First-principles data

Compound, Symmetry, Case, Functional, Remark, Result
Ga3Al2P5, C2, "(100) surface, 17.2 Å film", HISS, -, calculated band gap 2.17 eV
cubic F6 Ge1 Tl2, "Fm-3m, #225", "(110) facet, d_slab = 12.0 Å", WC, doubtful: it includes the strain energy of another functional's geometry, surface energy 0.14 J/m²
Pt1 Te6 V2, -, "neutral tellurium-site vacancy (next to 1 Pt and 2 V) in a sheet, supercell size: 27 atoms", HSE06, doubtful, net spin moment of the cell 9.984 μB
tetragonal Ge1 Mg1 P2, "I-42d, #122", "niobium atom occupying a germanium lattice site, substitution level 1/8", PET-OMat-S+D3(BJ) (machine-learned potential), -, substitution energy 0.60 eV
tetragonal Al1 Mo1 Ru1, "I4mm, #107", "mercury atom occupying an aluminum lattice site, substitution level 1/9", GAM, -, density of states within about 0.4 eV of the Fermi level 0.553 states/eV per atom
cubic Hg1 K1 Rb1 Te1, "F-43m, #216", "lithium atom occupying a potassium lattice site, substitution level 1/8", LDA, doubtful: it includes the strain energy of another functional's geometry, substitution energy 0.48 eV
CaY2Au2CuIn3, Amm2, -, HISS, -, density of states within about 0.2 eV of the Fermi level 0.308 states/eV per atom
triclinic Cr2 Mn1 Se4, "P-1, #2", "neutral manganese-site vacancy, 28 atoms per supercell, pure elements as reference", HSE06, doubtful: it includes the strain energy of another functional's geometry, defect formation energy 2.45 eV
monoclinic Li1 Se2 Tl1 Zn1, "C2/m, #12", "(010) facet, d_slab = 4.1 Å", r2SCAN, -, surface energy 0.32 J/m²
cubic Ge1 Ir1 Ta1, "F-43m, #216", "platinum atom occupying an iridium lattice site, substitution level 1/8", LDA, doubtful: it includes the strain energy of another functional's geometry, substitution energy 0.95 eV
hexagonal Ge3 La2 Mg6, "P-62m, #189", -, PBEsol, -, density of states within about 0.4 eV of the Fermi level 0.235 states/eV per atom; shear modulus (Hill average) 39.98 GPa; Young's modulus (Hill average) 96.71 GPa; elastic constant C11 103.5 GPa; elastic constant C12 27.32 GPa; elastic constant C13 32.35 GPa
orthorhombic F4 Pd1, "Fdd2, #43", "(100) facet, d_slab = 11.5 Å", r2SCAN, -, ionization potential 8.95 eV
monoclinic Au3 Co1 Cu2 Sn6, "C2/m, #12", -, PBEsol, -, bulk modulus 97 GPa
monoclinic Au8 Bi1 Cu4, "C2/m, #12", "neutral gold-site vacancy (site 1 of 4), 26 atoms per supercell, pure elements as reference", r2SCAN, -, defect formation energy 0.45 eV
monoclinic Be1 Cd4 S3 Se2, "C2, #5", -, PET-OMAD-S+D3(BJ) (machine-learned potential), -, shear modulus (Hill average) 20.85 GPa; Young's modulus (Hill average) 56.58 GPa; highest zone-centre vibration of the computed cell 545.4 cm⁻¹; energy of mixing from BeCd4Se5 and BeCd4S5 in the I-4 structure 3.446 meV/atom; Poisson's ratio (Hill average) 0.357; longitudinal speed of sound in a polycrystal 4.231 km/s
Ti3Mo3Al2, R32, -, HISS, -, density of states within about 0.2 eV of the Fermi level 0.578 states/eV per atom